Computed values

According to HSE06, a nearest-neighbor F_i–V_Si pair in Si-I (charge 0, spin 1/2, about Cs symmetry, nucleus: Si with 4 Si at 2.35 to 2.36 Å, 3.72 Å from the atom with the most spin) (remark: the isotropic part lacks core polarization) has a ²⁹Si isotropic hf coupling (A_xx + A_yy + A_zz)/3 of -38.1 MHz and an axial spin-dipolar term b of the ²⁹Si A-tensor (A∥ = a_iso + 2b) of -4.52 MHz.